Computed values

According to ωB97M(2) with measured sublimation enthalpies, the reaction Cu(hfac)2(g) + chd(g) → Cu(s) + 2 Hhfac(g) + C6H6(g) (Hhfac: hexafluoroacetylacetone (enol), chd: 1,3-cyclohexadiene, hfac: hexafluoroacetylacetonate) (remark: the same calculation in ωB97M-V missed its lab check) has a reaction enthalpy at 298 K of -1.01 eV.

At the ωB97M-V with measured sublimation enthalpies and rev-vdW-DF2's formation energy of the solid level, the reaction Co(Me-amd)2(g) + 2 SiH3CH3(g) → CoSi2(s) + 2 CH3CHNCH3(g) + C2H4(g) + 2 HCN(g) + 5 H2(g) (Me-amd: N,N'-dimethylacetamidinate) (remark: this method missed its lab check) shows a reaction enthalpy at 298 K of 2.15 eV.

At the ωB97M(2) with measured sublimation enthalpies level, the reaction of WCl₅(g) with 5/3 (CH₃)₂NNH₂(g) to form W(s), 5/3 CH₃NCH₂(g), 5/6 N₂(g) and 5 HCl(g) (remark: the same calculation in ωB97M-V missed its lab check) shows a reaction enthalpy at 298 K of 0.36 eV.

According to CCSD(T) with measured sublimation enthalpies and rev-vdW-DF2's formation energy of the solid, the reaction 11/2 Al(N(CH3)2)3(g) + Ni(CH2CHCH2)Cp(g) → NiAl3(s) + 5/2 AlCp(g) + 12 CH3NCH2(g) + 9/2 HCN(g) + 16 H2(g) has a reaction enthalpy at 298 K of 26.49 eV.

According to ωB97M(2) with measured sublimation enthalpies, the net reaction Ni(CH₂CHCH₂)₂(gas) + 12 H₂O₂(gas) → Ni(solid) + 6 CO₂(gas) + 5 H₂(gas) + 12 H₂O(gas) (remark: the same calculation in ωB97M-V missed its lab check) has a reaction enthalpy at 298 K of -38.64 eV.

At the ωB97M-V with measured sublimation enthalpies and rev-vdW-DF2's formation energy of the solid level, the reaction MoI4(g) + 4 SiH3Cl(g) → MoSi2(s) + 2 SiCl2(g) + 6 H2(g) + 2 I2(g) (remark: this method missed its lab check) shows a reaction enthalpy at 298 K of 1.06 eV.

According to CCSD(T) with measured sublimation enthalpies, the reaction Mo(PhMe)2(g) + 20/3 (CH3)2NNH2(g) → Mo(s) + 20/3 CH3NCH2(g) + 20/3 HCN(g) + 22/3 CH4(g) has a reaction enthalpy at 298 K of 0.53 eV.

According to ωB97M(2) with measured sublimation enthalpies and rev-vdW-DF2's formation energy of the solid, the reaction 2 Ni(iPr-amd)2(g) + 7/2 [AlCl3]2(g) + 13/2 H2(g) → Ni2Al3(s) + 4 Al(iPr-amd)Cl2(g) + 13 HCl(g) (iPr-amd: N,N'-diisopropylacetamidinate) (remark: the same calculation in ωB97M-V missed its lab check) has a reaction enthalpy at 298 K of 5.09 eV.

At the ωB97M(2) with measured sublimation enthalpies and rev-vdW-DF2's formation energy of the solid level, the reaction 1/2 [ScI3]2(g) + 7/2 Si2Cl6(g) → ScSi(s) + 3 SiCl4(g) + 3 SiCl3I(g) (remark: the same calculation in ωB97M-V missed its lab check) shows a reaction enthalpy at 298 K of 0.73 eV.

At the ωB97M-V with measured sublimation enthalpies and rev-vdW-DF2's formation energy of the solid level, the reaction 5 Mo(CO)₆(g) + 3 SiCl₄(g) + 6 H₂(g) -> Mo₅Si₃(s) + 30 CO(g) + 12 HCl(g), per formula unit of Mo₅Si₃ (remark: this method missed its lab check) shows a reaction enthalpy at 298 K of 16.88 eV.

At the CCSD(T) with measured sublimation enthalpies level, the reaction Ru(EtCp)2(g) + 31/2 O2(g) → Ru(s) + 14 CO2(g) + 6 H2(g) + 3 H2O(g) shows a reaction enthalpy at 298 K of -65.18 eV.

At the ωB97M-V with measured sublimation enthalpies level, the reaction Co(iPr-amd)2(g) + 9/10 (CH3)3CNH2(g) → Co(s) + 9/10 CH3C(CH2)NH2(g) + 39/10 CH3CH2CH3(g) + 6/5 CHCNH2(g) + 14/5 HCN(g) (iPr-amd: N,N'-diisopropylacetamidinate) (remark: this method missed its lab check) shows a reaction enthalpy at 298 K of 5.24 eV.

According to CCSD(T) with measured sublimation enthalpies and rev-vdW-DF2's formation energy of the solid, the reaction Ti(C6H6)2(g) + 2/3 Si3H8(g) → TiSi2(s) + C6H6(g) + 3 C2H2(g) + 8/3 H2(g) has a reaction enthalpy at 298 K of 4.03 eV.

According to ωB97M-V with measured sublimation enthalpies, the reaction Ir(EtCp)(cod)(g) + 26/5 N2H4(g) → Ir(s) + 52/5 HCN(g) + 13/2 H2(g) + 23/5 CH4(g) (cod: 1,5-cyclooctadiene) (remark: this method missed its lab check) has a reaction enthalpy at 298 K of 5.20 eV.

At the CCSD(T) with measured sublimation enthalpies and rev-vdW-DF2's formation energy of the solid level, the reaction 6 Al(CH3)3(g) + 1/2 [ScBr3]2(g) → Al3Sc(s) + 3 AlBr(g) + 18 CH3(g) shows a reaction enthalpy at 298 K of 35.28 eV.

According to ωB97M-V with measured sublimation enthalpies, the reaction Pt(CH3)3Cp(g) + (CH3)3CNH2(g) → Pt(s) + CH3C(CH2)NH2(g) + 9/2 C2H4(g) (remark: this method missed its lab check) has a reaction enthalpy at 298 K of 1.14 eV.

According to CCSD(T) with measured sublimation enthalpies and rev-vdW-DF2's formation energy of the solid, the reaction of 5 TiI₄(g) with 23 SiH₃N(CH₃)₂(g) to give Ti₅Si₃(s), 23 CH₃NCH₂(g), 20 SiH₃I(g) and 16 H₂(g) has a reaction enthalpy at 298 K of 31.79 eV.

According to ωB97M-V with measured sublimation enthalpies, the reaction Rh(Me-amd)(CO)2(g) + O2(g) → Rh(s) + CH3NC(CH3)NCH2(g) + 2 CO2(g) + 1/2 H2(g) (Me-amd: N,N'-dimethylacetamidinate) (remark: this method missed its lab check) has a reaction enthalpy at 298 K of -4.63 eV.

According to ωB97M(2) with measured sublimation enthalpies and rev-vdW-DF2's formation energy of the solid, the reaction 2 Co(acac)3(g) + 11 SiCl4(g) → Co2Si(s) + 10 SiCl2(g) + 9 C2H2(g) + 12 CO(g) + 24 HCl(g) (acac: acetylacetonate) (remark: the same calculation in ωB97M-V missed its lab check) has a reaction enthalpy at 298 K of 66.40 eV.